PBEsol predicts that monoclinic ferrous chloride (C2/m) (+1.5% uniaxial strain parallel to [010]) (remark: not the ground state; doubtful) has a N(E) within ~0.4 eV of EF of 0.968 states/eV per atom.

GFN1-xTB (tight binding) gives trigonal Mo1 Se8 Ta1 W2 (P3m1) (external pressure of 4 GPa) a N(E) within ~0.4 eV of EF of 0.286 states/eV per atom.

optB88-vdW predicts that monoclinic Mo1 N2 Ti1 (Cc) (+1.5% biaxial strain in (100), no Poisson relaxation) has a N(E) within ~0.4 eV of EF of 0.408 states/eV per atom.

r2SCAN predicts that tetragonal Mo1 Si8 Ta2 V1 (P4/mmm) has a N(E) within ~0.4 eV of EF of 0.265 states/eV per atom.

r2SCAN predicts that trigonal C3 Ge3 Si4 Sn2 (P3m1) has a N(E) within ~0.4 eV of EF of 0.154 states/eV per atom.

LDA gives FePt3 (P4/mmm) (+1.6% uniaxial strain along [001]) a N(E) within ~0.4 eV of EF of 1.018 states/eV per atom and a largest atomic spin magnetic moment of 3.081 Bohr magnetons. As measured, unstrained FePt3 (Cu3Au type, Pm-3m) has an ordered moment of 3.3 μB (for Fe, 0 K, saturation moment).

GFN1-xTB (tight binding) gives hexagonal Mo3 Nb1 S6 Se6 W2 (P-62m) a N(E) within ~0.4 eV of EF of 0.293 states/eV per atom.

PBE predicts that orthorhombic Co1 Fe1 Mn1 Pt1 (Pmmm) (-0.5% equibiaxial strain in (100)) has a N(E) within ~0.4 eV of EF of 1.198 states/eV per atom, a largest atomic spin magnetic moment of 2.980 Bohr magnetons, a strain-induced change in total energy of 0.544 meV/atom and an average in-plane stress (σxx + σyy)/2 (tensile > 0) of -1.216 GPa.

r2SCAN gives orthorhombic O9 Re1 W2 (Cmmm) a N(E) within ~0.4 eV of EF of 0.131 states/eV per atom.

GFN1-xTB (tight binding) predicts that hexagonal C12 Cd1 Li1 (P6/mmm) has a N(E) within ~0.4 eV of EF of 0.104 states/eV per atom, a Hill-averaged shear modulus GH of 67.43 GPa, a modulus of elasticity (Hill average) of 169.0 GPa, a c11 of 681.9 GPa, a c12 of 188.8 GPa and a c13 of 2.44 GPa.

LDA predicts that trigonal Hf2 Pt1 Sn2 Te10 (P3m1) has a N(E) within ~0.4 eV of EF of 0.399 states/eV per atom.

PBEsol predicts that Hf3Ti2NbN6 (Amm2) (+3% uniaxial strain along [100]) has a N(E) within ~0.4 eV of EF of 0.385 states/eV per atom, a strain-induced change in total energy of 16.07 meV/atom and a σ_uniaxial (tensile > 0) of 15.65 GPa.